Computed values

1. Cs2NiCoO4 (space group C2): r²SCAN+U formation energy per atom -1.26 eV/atom
2. YIr4B4 (space group P4_2/n): PBE formation energy per atom -0.56 eV/atom
3. Na2LaSbO (space group P4/mmm): PBE formation energy per atom -1.46 eV/atom
4. CaPbTi2O6 (space group I4mm): r²SCAN formation energy per atom -2.96 eV/atom